DFT results

tetragonal CrTiHfN<sub>3</sub> in I4mm, tetragonal, +6.75% [110]/[001] shear strain by RPBE -> calculated bandgap 0.0 eV
anatase titanium dioxide in I4<sub>1</sub>/amd, tetragonal, at 4 gigapascals by HSE06 -> calculated bandgap 3.6 eV; vs expt.: TiO2 (anatase, I41/amd) at ambient pressure: band gap = 3.2 eV (bulk value)
cubic VFeIrGe in F-43m, cubic, lattice fixed to that of VFeCoGe by LDA -> calculated bandgap 0.0 eV
monoclinic ScInO<sub>3</sub> in Cm, monoclinic by r2SCAN -> calculated bandgap 3.3 eV